Q: What does SevenNet-l3i5+D3(BJ) (machine-learned potential) give for RhBiI₆ [C2, no. 5] (uniaxial strain ε = -1.5% along [100])?
A: The ΔE vs. the undeformed cell is 0.613 meV atom⁻¹ and the tension-positive uniaxial stress is -0.352 GPa.

Task: estimate the MACE-MPA-0 (machine-learned potential) result for PdP₂ [C2/c, no. 15] (uniaxial strain ε = -2.4% along [001]).
Answer: ΔE vs. the undeformed cell 8.920 meV atom⁻¹ and tension-positive uniaxial stress -6.933 GPa

Q: What does DFT-PBEsol give for Mg₃BN₃ [P4/mmm, no. 123] (uniaxial strain ε = -2.4% along [110])?
A: The ΔE vs. the undeformed cell is 3.166 meV atom⁻¹ and the tension-positive uniaxial stress is -4.018 GPa.

Task: estimate the DFT-r2SCAN result for Ba3Sc4O9 [R-3] (+1.5% biaxial strain in the (11-20) plane).
Answer: ΔE vs. the undeformed cell 5.533 meV atom⁻¹ and average of the two in-plane principal stresses (tension taken as positive) 4.001 GPa

Task: estimate the vdW-DF3-opt1 result for Li₂ClI [I-42d, no. 122] ((001) plane strained biaxially by +3%).
Answer: ΔE vs. the undeformed cell 1.998 meV atom⁻¹ and average of the two in-plane principal stresses (tension taken as positive) 0.410 GPa

Q: What does DFT-PBEsol give for PbCs₂BrI₃ [Immm, no. 71] ((001) plane strained biaxially by +0.8%)?
A: The ΔE vs. the undeformed cell is 0.668 meV atom⁻¹ and the average of the two in-plane principal stresses (tension taken as positive) is 0.265 GPa.

Q: What does DFT-PBEsol give for PtPd₂Cs₂Se₄ [Fmmm, no. 69] ((010) plane strained biaxially by -0.75%)?
A: The ΔE vs. the undeformed cell is 0.310 meV atom⁻¹ and the average of the two in-plane principal stresses (tension taken as positive) is -0.228 GPa.

Task: estimate the MACE-MPA-0 (machine-learned potential) result for ZrYBa₂O₆ [C2/m, no. 12] ((001) plane strained biaxially by -2.4%).
Answer: ΔE vs. the undeformed cell 9.526 meV atom⁻¹ and average of the two in-plane principal stresses (tension taken as positive) -3.952 GPa

Q: What does DFT-PBEsol give for CdNaPO₄ [I-4, no. 82] (+3% biaxial (100) strain at constant perpendicular cell length)?
A: The ΔE vs. the undeformed cell is 9.200 meV atom⁻¹ and the average of the two in-plane principal stresses (tension taken as positive) is 2.984 GPa.

Task: estimate the DFT-r2SCAN result for Pt₂IBr₃ [P1, no. 1] ((001) plane strained biaxially by -1%).
Answer: ΔE vs. the undeformed cell 0.368 meV atom⁻¹ and average of the two in-plane principal stresses (tension taken as positive) -0.205 GPa

Q: What does DFT-r2SCAN give for HgTe [F-43m, no. 216] ((001) plane strained biaxially by -4.5%)?
A: The ΔE vs. the undeformed cell is 18.20 meV atom⁻¹ and the average of the two in-plane principal stresses (tension taken as positive) is -1.904 GPa.

Q: What does PET-MAD-S 1.6+D3(BJ) (machine-learned potential) give for Sn₃SeS₅ [P3m1, no. 156] ((0001) plane strained biaxially by -0.75%)?
A: The ΔE vs. the undeformed cell is 1.320 meV atom⁻¹ and the average of the two in-plane principal stresses (tension taken as positive) is -1.208 GPa.

Task: estimate the rVV10 result for AlSCl [P3m1, no. 156] (uniaxial [1-100] strain of +1.5%, laterally clamped).
Answer: ΔE vs. the undeformed cell 1.436 meV atom⁻¹ and tension-positive uniaxial stress 1.293 GPa

Task: estimate the DFT-PBEsol result for ScAl2N3 [I-4m2] (-1.5% uniaxial strain along [100]).
Answer: ΔE vs. the undeformed cell 2.071 meV atom⁻¹ and tension-positive uniaxial stress -3.715 GPa

Task: estimate the PET-OMat-S+D3(BJ) (machine-learned potential) result for BiVO₅ [C2/c, no. 15] ((001) plane strained biaxially by +0.75%).
Answer: ΔE vs. the undeformed cell 0.427 meV atom⁻¹ and average of the two in-plane principal stresses (tension taken as positive) 0.546 GPa

Task: estimate the DFT-r2SCAN result for Al₂GaP₂Sb [I-4m2, no. 119] (uniaxial strain ε = -2.4% along [001]).
Answer: ΔE vs. the undeformed cell 3.466 meV atom⁻¹ and tension-positive uniaxial stress -1.913 GPa

Q: What does MACE-MPA-0+D3(BJ) (machine-learned potential) give for Ga₃InP₃As [Amm2, no. 38] (uniaxial strain ε = +0.5% along [001])?
A: The ΔE vs. the undeformed cell is 0.129 meV atom⁻¹ and the tension-positive uniaxial stress is 0.365 GPa.

Task: estimate the PET-OMat-S+D3(BJ) (machine-learned potential) result for gamma-InSe ((0001) plane strained biaxially by +2.4%).
Answer: ΔE vs. the undeformed cell 7.781 meV atom⁻¹ and average of the two in-plane principal stresses (tension taken as positive) 1.711 GPa

Q: What does DFT-PBEsol give for ZrBa₂Li₂S₅ [C2/m, no. 12] ((001) plane strained biaxially by +0.5%)?
A: The ΔE vs. the undeformed cell is 0.363 meV atom⁻¹ and the average of the two in-plane principal stresses (tension taken as positive) is 0.511 GPa.

Q: What does PET-OMat-S (machine-learned potential) give for SiTe2 [I-42d] (+1.6% uniaxial strain along [001])?
A: The ΔE vs. the undeformed cell is 0.249 meV atom⁻¹ and the tension-positive uniaxial stress is 0.134 GPa.

Task: estimate the GFN1-xTB (tight binding) result for Bi₄SeTe₅ [R-3m, no. 166] (uniaxial strain ε = +1.6% along [1-100]).
Answer: ΔE vs. the undeformed cell 0.699 meV atom⁻¹ and tension-positive uniaxial stress 0.493 GPa

Q: What does PET-MAD-S 1.6 (machine-learned potential) give for V₂LuLaO₈ [I-4m2, no. 119] (+1% biaxial (001) strain at constant perpendicular cell length)?
A: The ΔE vs. the undeformed cell is 2.110 meV atom⁻¹ and the average of the two in-plane principal stresses (tension taken as positive) is 2.352 GPa.

Task: estimate the DFT-r2SCAN result for AlScN₂ [I4₁/amd, no. 141] ((110) plane strained biaxially by -1.5%).
Answer: ΔE vs. the undeformed cell 8.522 meV atom⁻¹ and average of the two in-plane principal stresses (tension taken as positive) -9.023 GPa

Q: What does DFT-r2SCAN give for cubic TiS₂ [Fd-3m, no. 227] (-2.25% biaxial (110) strain at constant perpendicular cell length)?
A: The ΔE vs. the undeformed cell is 8.708 meV atom⁻¹ and the average of the two in-plane principal stresses (tension taken as positive) is -3.333 GPa.

Task: estimate the DFT-PBEsol result for Pb4SnSe2Te3 [R3m] (-3% biaxial strain in the (0001) plane).
Answer: ΔE vs. the undeformed cell 11.76 meV atom⁻¹ and average of the two in-plane principal stresses (tension taken as positive) -2.052 GPa

Task: estimate the DFT-PBEsol result for IrCsTe₂ [R-3m, no. 166] (uniaxial strain ε = +2.25% along [0001]).
Answer: ΔE vs. the undeformed cell 2.124 meV atom⁻¹ and tension-positive uniaxial stress 1.008 GPa

Q: What does PET-OMAD-S (machine-learned potential) give for Al₂GaP₂As [P3m1, no. 156] (uniaxial strain ε = +1% along [11-20])?
A: The ΔE vs. the undeformed cell is 0.672 meV atom⁻¹ and the tension-positive uniaxial stress is 1.041 GPa.

Q: What does DFT-r2SCAN give for ScHfTaO6 [P42nm] (+4.5% uniaxial strain along [100])?
A: The ΔE vs. the undeformed cell is 11.07 meV atom⁻¹ and the tension-positive uniaxial stress is 6.812 GPa.

Task: estimate the PET-OMAD-S (machine-learned potential) result for HfSeH₂ [Pmn2₁, no. 31] (uniaxial strain ε = -1% along [100]).
Answer: ΔE vs. the undeformed cell 0.534 meV atom⁻¹ and tension-positive uniaxial stress -1.554 GPa

Task: estimate the rMS-RPBEl result for Al₂InN₃ [P-3m1, no. 164] (uniaxial [1-100] strain of +3%, laterally clamped).
Answer: ΔE vs. the undeformed cell 11.07 meV atom⁻¹ and tension-positive uniaxial stress 12.10 GPa

Task: estimate the GFN1-xTB (tight binding) result for β-Ga2O3 [C2/m] (-1% biaxial strain in the (001) plane).
Answer: ΔE vs. the undeformed cell 1.726 meV atom⁻¹ and average of the two in-plane principal stresses (tension taken as positive) -2.547 GPa

Task: estimate the PET-OMAD-S (machine-learned potential) result for AlInSb₂ [P-4m2, no. 115] ((001) plane strained biaxially by +2%).
Answer: ΔE vs. the undeformed cell 5.221 meV atom⁻¹ and average of the two in-plane principal stresses (tension taken as positive) 1.275 GPa